Simulation summary

r2SCAN+rVV10 gives the band of the antisymmetric deformation of CH3 bonded to Si (6 modes per cell) at the reacting site after the step Si-H* + SiMe3(NMe2) → Si-SiMe3* + HNMe2 on H-passivated Si(111) surface with one H bonded to each top-layer Si (computational cell 1.2 nm² in area) (remark: not checked against measurements; this method's intensities are noisy on Si and Ge, and weak ones by twofold or more; the product may have lower forms) an infrared intensity (per cell, field normal to the surface) of 3.9 km/mol. GGA-PBEsol gives the band of the symmetric N-H stretch of NH2 bonded to two Ru (one mode per cell) at the reacting site after the step NH3 → NH2* + H* (NH3 dissociates at a bond to H) on bare Ru(0001) (1.0 nm² cell) (remark: not checked against measurements; the product may have lower forms) an infrared intensity (per cell, field normal to the surface) of 1.5 km/mol. GGA-PBEsol predicts that the band of the wag of SiH2 bonded to I and O (one mode per cell) at the reacting site after the step O-H* + SiH2I2 → O-SiH2I* + HI on amorphous SiO2 with 4.1 OH per nm² (1.5 nm² cell) (remark: not checked against measurements; one small patch, and a learned potential made the glass; the product may have lower forms) has an infrared intensity (per cell, field normal to the surface) of 0.6 km/mol. GGA-PBEsol gives the band of the Si-O stretch of O bonded to Hf and Si (mixed with the skeletal bend at Si bonded to three C and O; bend of OH bonded to two Hf; one mode per cell) at the reacting site after the step O-H* + SiMe3Cl → O-SiMe3* + HCl on hydroxylated m-HfO2(-111) with 2.3 terminal and 2.3 bridging OH groups per nm² (computational cell 1.3 nm² in area) (remark: not checked against measurements; the product may have lower forms; rough, from few k-points) an infrared intensity (per cell, summed over both in-plane directions) of 18 km/mol. r2SCAN+rVV10 predicts that the band of the O-H stretch of OH bonded to two Al (the lower in wavenumber of 2 such; 4 modes per cell) at the reacting site before the step O-H* + MoOCl4 → O-MoOCl3* + HCl on OH-terminated α-Al2O3(0001) with 15.3 bridging OH nm⁻² (computational cell 1.4 nm² in area) (remark: not checked against measurements) has an infrared intensity (per cell, field normal to the surface) of 32 km/mol. GGA-PBEsol predicts that the band of the symmetric N-H stretch of weakly hydrogen-bonded NH2 bonded to Al (one mode per cell) at the reacting site after the step N-H* + Hf(NMe2)4 → N-Hf(NMe2)3* + HNMe2 on AlN(10-10), with one NH2 on each top Al and one H on each top N (0.9 nm² cell) (remark: not checked against measurements; the product may have lower forms) has an infrared intensity (per cell, field normal to the surface) of 5.4 km/mol. GGA-PBEsol predicts that the band of the bend of NH bonded to two Si (the higher in wavenumber of 2 such; 2 modes per cell) at the reacting site after the step N-H* + SiMe2(NMe2)2 → N-SiMe(NMe2)2* + CH4 on β-Si3N4(0001) with 6.0 NH2 and 6.0 NH per nm² (1.5 nm² cell) (remark: not checked against measurements; the product may have lower forms) has an infrared intensity (per cell, field normal to the surface) of 130 km/mol. GGA-PBEsol gives the band of the in-plane vibration of H bonded to three Mo (mixed with the up-and-down vibration of H bonded to three Mo; the higher in wavenumber of 2 such; one mode per cell) at the reacting site before the step F* + H* → HF (earlier: HF dissociates at a bond to H) on pristine Mo(110) (computational cell 1.1 nm² in area) (remark: not checked against measurements) an infrared intensity (per cell, field normal to the surface) of 0.5 km/mol. r2SCAN+rVV10 gives the band of the symmetric N-C stretch of CH3 bonded to N (mixed with the rock of CH3 bonded to N; 3 modes per cell) at the reacting site after the step O-H* + Hf(NMe2)4 → O-Hf(NMe2)3* + HNMe2 on Ge(100)-(2×1) surface made up of H–Ge–Ge–OH dimers with all OH groups on one side of the row (computational cell 1.3 nm² in area) (remark: not checked against measurements; this method's intensities are noisy on Si and Ge, and weak ones by twofold or more; the product may have lower forms) an infrared intensity (per cell, field normal to the surface) of 26 km/mol. rev-vdW-DF2 predicts that the band of the As-H stretch of AsH bonded to As and two Ga (4 modes per cell) on GaAs(100)-(2×2), ending in As dimers with one H each (computational cell 1.3 nm² in area) (remark: not checked against measurements) has an infrared intensity (per cell, field normal to the surface) of 42 km/mol. GGA-PBEsol predicts that the band of the torsion of CH3 bonded to Si (mixed with the motion of the slab's own bonds; 2 modes per cell) at the reacting site after the step O-H* + SiMe3(NMe2) → O-SiMe3* + HNMe2 on hydroxylated MgO(111), with 13.1 bridging OH per nm² (0.9 nm² cell) (remark: not checked against measurements; the product may have lower forms; less sure, as it couples to atoms that were held) has an infrared intensity (per cell, field normal to the surface) of 0.0 km/mol.